Simulation summary

At the r2SCAN+rVV10 level, a polar Pca2_1 Hf0.5Zr0.5O2(001) slab between the Ti faces of two TiN(111) electrodes shorted together (8 cation planes thick, ordered alloy, rock-salt TiN strained to fit the film, abrupt single-domain model, polarization counted from cubic fluorite, polarized from bottom to top, with one added O atom between cation planes 7 and 8 from the bottom, one per 79 Å², neutral cell, planes counted from the interface that the polarization points away from) (remark: not checked against measurements; the added atom left the layer that it was put in; the film became distorted at an interface) shows a density of states at the Fermi level in cation plane 1 of 0.23 per eV per cation, a density of states at the Fermi level in cation plane 2 of 0.013 per eV per cation, a density of states at the Fermi level in cation plane 3 of 0.0018 per eV per cation, a density of states at the Fermi level in cation plane 4 of 0.00029 per eV per cation, a density of states at the Fermi level in cation plane 5 of 0.0011 per eV per cation and a density of states at the Fermi level in cation plane 6 of 0.013 per eV per cation.
At the r2SCAN+rVV10 level, the W(110)/w-AlN(0001)/W(110) capacitor in short circuit (8 cation planes thick, bcc W strained to fit the film, abrupt single-domain model, polarized from bottom to top, with one N vacancy in the layer of cation plane 7 from the bottom, one per 42 Å², neutral cell, planes counted from the interface that the polarization points away from) (remark: not checked against measurements) shows a density of states at the Fermi level in cation plane 1 of 0.012 per eV per cation, a density of states at the Fermi level in cation plane 2 of 0.00095 per eV per cation, a density of states at the Fermi level in cation plane 3 of 0.00011 per eV per cation, a density of states at the Fermi level in cation plane 4 of 2.6e-05 per eV per cation, a density of states at the Fermi level in cation plane 5 of 0.00014 per eV per cation and a density of states at the Fermi level in cation plane 6 of 0.00087 per eV per cation.
According to r2SCAN+rVV10, a shorted capacitor of wurtzite AlN (0001) between CoAl(110) electrodes (8 cation planes thick, CsCl-type CoAl strained to fit the film, abrupt single-domain model, polarized from bottom to top, with one N vacancy in the outermost layer at the top interface, one per 42 Å², neutral cell, planes counted from the interface that the polarization points away from) (remark: not checked against measurements) has a density of states at the Fermi level in cation plane 1 of 0.0065 per eV per cation, a density of states at the Fermi level in cation plane 2 of 0.00072 per eV per cation, a density of states at the Fermi level in cation plane 3 of 7e-05 per eV per cation, a density of states at the Fermi level in cation plane 4 of 1.7e-05 per eV per cation, a density of states at the Fermi level in cation plane 5 of 7.1e-05 per eV per cation and a density of states at the Fermi level in cation plane 6 of 0.00066 per eV per cation.
At the r2SCAN+rVV10 level, the Mo(110)/w-Al0.67Sc0.33N(0001)/Mo(110) capacitor in short circuit (8 cation planes thick, ordered alloy with zigzag chains of the rarer cation, bcc Mo strained to fit the film, single domain, with 1/3 O added for each outermost cation at its top interface, polarized away from the top interface, planes counted from the interface that the polarization points away from) (remark: not checked against measurements; an interface reacted) shows a density of states at the Fermi level in cation plane 1 of 0.026 per eV per cation, a density of states at the Fermi level in cation plane 2 of 0.0027 per eV per cation, a density of states at the Fermi level in cation plane 3 of 0.00029 per eV per cation, a density of states at the Fermi level in cation plane 4 of 7.5e-05 per eV per cation, a density of states at the Fermi level in cation plane 5 of 0.00027 per eV per cation and a density of states at the Fermi level in cation plane 6 of 0.0014 per eV per cation.